Computed values

Calculations on cyclo[C(CH)CHCHCHCHCH]* + * → cyclo[C(C)CHCHCHCHCH]* + H* over Mo(110) with harmonic transition-state theory on RPBE//rev-vdW-DF2 yield a log10 of the forward rate constant in s⁻¹ at 200 °C of 7.7, a log10 of the forward rate constant in s⁻¹ at 300 °C of 8.7, a log10 of the forward rate constant in s⁻¹ at 400 °C of 9.4 and a base-10 logarithm of the per-site reverse rate constant in s⁻¹ at 300 °C and unit coverages of 5.8. Calculations on the conversion of adsorbed CH<sub>3</sub> and adsorbed oxygen into adsorbed CH<sub>2</sub> and adsorbed OH on Ru(10-15) with harmonic transition-state theory on r2SCAN+rVV10//rev-vdW-DF2 (remark: the same calculation in rev-vdW-DF2 missed its lab check on barriers) yield a 200 °C forward rate constant per site at unit coverages, log10(k/s⁻¹) of -2.3, a 300 °C forward rate constant per site at unit coverages, log10(k/s⁻¹) of 0.3, a 400 °C forward rate constant per site at unit coverages, log10(k/s⁻¹) of 2.1 and a base-10 logarithm of the per-site reverse rate constant in s⁻¹ at 300 °C and unit coverages of 2.3.